Computed values

Crystal  Symmetry  Theory  Energy of formation [eV per atom]
MgRh6P4  P-6m2  PBE  -0.8